Simulation summary

At the rev-vdW-DF2 level, As4SeO7 (space group P-1) shows a directional harmonic mean hole mass ⟨1/mh*⟩⁻¹ of 1.736 m₀. According to DFT (r2SCAN), Sr3IrC3P2N (space group Pm) (remark: doubtful: the gap is so narrow that the bands may be inverted) has a directional harmonic mean hole mass ⟨1/mh*⟩⁻¹ of 0.600 m₀. At the OFR2 level, PdSnS2Te (space group C2/m) shows a directional harmonic mean hole mass ⟨1/mh*⟩⁻¹ of 0.780 m₀. At the DFT (r2SCAN) level, GaAl2As3 (space group P3m1) (+1.2% biaxial strain in the (0001) plane) shows a directional harmonic mean hole mass ⟨1/mh*⟩⁻¹ of 0.242 m₀, a strain-induced change in total energy of 3.403 meV/atom and a mean biaxial stress (tension positive) of 1.987 GPa. At the DFT (r2SCAN) level, CdTiTeO6 (space group P-31c) shows a directional harmonic mean hole mass ⟨1/mh*⟩⁻¹ of 1.686 m₀. According to rVV10, SrCaSCl2 (space group P2/m) has a directional harmonic mean hole mass ⟨1/mh*⟩⁻¹ of 1.074 m₀. According to DFT (PBEsol), CdZn3S3Te (space group R3m) has a directional harmonic mean hole mass ⟨1/mh*⟩⁻¹ of 0.299 m₀. At the optB88-vdW level, C7H10NO5P (space group P-1) (at 2 GPa) shows a directional harmonic mean hole mass ⟨1/mh*⟩⁻¹ of 2.056 m₀. According to GLLB-SC, Ga2F3 (space group C2/m) (at 4 GPa) (remark: doubtful) has a directional harmonic mean hole mass ⟨1/mh*⟩⁻¹ of 1.522 m₀. At the OFR2 level, InSbSSe2 (space group P3m1) (+1% uniaxial strain along [11-20]) shows a directional harmonic mean hole mass ⟨1/mh*⟩⁻¹ of 0.523 m₀ and a median ħω of optical transitions of 3.120 eV. According to non-SCC DFTB+LJ (tight binding), methane (CH4) (space group I-43m) (at 1 GPa) (remark: doubtful) has a directional harmonic mean hole mass ⟨1/mh*⟩⁻¹ of 7.054 m₀. According to DFT (r2SCAN), LaFI2 (space group R3m) has a directional harmonic mean hole mass ⟨1/mh*⟩⁻¹ of 0.772 m₀. According to DFT (r2SCAN), B5PAs3Sb (space group R3m) (+1% biaxial strain in the (0001) plane, other dimensions held) has a directional harmonic mean hole mass ⟨1/mh*⟩⁻¹ of 0.271 m₀, a strain-induced change in total energy of 3.061 meV/atom and a mean biaxial stress (tension positive) of 3.479 GPa. At the DFT (r2SCAN) level, CdZnGeSe4 (space group I-4) (-4.5% biaxial strain in the (001) plane, other dimensions held) (remark: doubtful) shows a directional harmonic mean hole mass ⟨1/mh*⟩⁻¹ of 0.519 m₀. At the DFT (PBEsol) level, In8P7Sb (space group P-4m2) (remark: doubtful: the gap is so narrow that the bands may be inverted) shows a directional harmonic mean hole mass ⟨1/mh*⟩⁻¹ of 0.070 m₀. According to DFT-LDA, TlAuSe (space group Cmcm) (on the lattice of KAuSe) (remark: doubtful: it relaxed to a cell whose proportions differ from the given one's by over 8%) has a directional harmonic mean hole mass ⟨1/mh*⟩⁻¹ of 0.612 m₀. At the DFT (r2SCAN) level, Ag2AlGaSe4 (space group I-4) shows a directional harmonic mean hole mass ⟨1/mh*⟩⁻¹ of 0.382 m₀ and a median ħω of optical transitions of 5.339 eV. According to DFT-LDA, Ag3InP2O8 (space group C2/m) (+3% biaxial strain in the (001) plane, other dimensions held) has a directional harmonic mean hole mass ⟨1/mh*⟩⁻¹ of 2.574 m₀. According to DFT (PBEsol), CrGaB2O6 (space group R-3) (+0.75% uniaxial strain along [0001]) (remark: doubtful) has a directional harmonic mean hole mass ⟨1/mh*⟩⁻¹ of 3.966 m₀. At the DFT (PBEsol) level, ZrTiPd2Si2 (space group P-4m2) shows a directional harmonic mean hole mass ⟨1/mh*⟩⁻¹ of 0.759 m₀, an isotropic shear modulus μ (Hill approximation) of 62.14 GPa, a VRH Young's modulus of 164.5 GPa, an elastic stiffness coefficient c11 of 251.8 GPa and an elastic stiffness coefficient c12 of 87.38 GPa. At the rVV10 level, C30H20 (space group P-1) (at 1 GPa) (remark: doubtful) shows a directional harmonic mean hole mass ⟨1/mh*⟩⁻¹ of 5.585 m₀. At the vdW-DF2 level, Ca2PtO4 (space group Cmmm) (at 3 GPa) (remark: doubtful) shows a directional harmonic mean hole mass ⟨1/mh*⟩⁻¹ of 1.656 m₀. According to DFT-LDA, C2Cl16Si6 (space group P-1) (at 3 GPa) (remark: doubtful) has a directional harmonic mean hole mass ⟨1/mh*⟩⁻¹ of 2.601 m₀. According to DFT (r2SCAN), KAuC2N2 (space group R-3m) (remark: doubtful: it relaxed to a cell whose proportions differ from the given one's by over 8%) has a directional harmonic mean hole mass ⟨1/mh*⟩⁻¹ of 2.975 m₀. According to r²SCAN+D3(BJ), carbon diselenide (CSe2) (space group Pbcn) (remark: doubtful) has a directional harmonic mean hole mass ⟨1/mh*⟩⁻¹ of 0.799 m₀. At the rVV10 level, C2N2Te3 (space group Pnma) (remark: doubtful) shows a directional harmonic mean hole mass ⟨1/mh*⟩⁻¹ of 0.725 m₀. At the rev-vdW-DF2 level, Hg3GeO4 (space group P1) (remark: doubtful) shows a directional harmonic mean hole mass ⟨1/mh*⟩⁻¹ of 1.150 m₀. According to r²SCAN+D3(BJ), C14H14Br2N2OZn (space group P-1) (remark: doubtful: the cell isn't fully relaxed) has a directional harmonic mean hole mass ⟨1/mh*⟩⁻¹ of 2.339 m₀. According to AK13, high-temperature hexagonal barium aluminate (-1.2% uniaxial strain along [0001]) (remark: doubtful) has a directional harmonic mean hole mass ⟨1/mh*⟩⁻¹ of 3.288 m₀. According to DFT (r2SCAN), Sr2LuFeO6 (space group Fm-3m) (remark: not the ground state; doubtful) has a directional harmonic mean hole mass ⟨1/mh*⟩⁻¹ of 1.526 m₀. According to DFT (r2SCAN), PbCd2SeTe2 (space group P3m1) (at 0.5 GPa) has a directional harmonic mean hole mass ⟨1/mh*⟩⁻¹ of 0.362 m₀. According to DFT-LDA, TaVO5 (space group Pmc2_1) (remark: doubtful) has a directional harmonic mean hole mass ⟨1/mh*⟩⁻¹ of 6.517 m₀.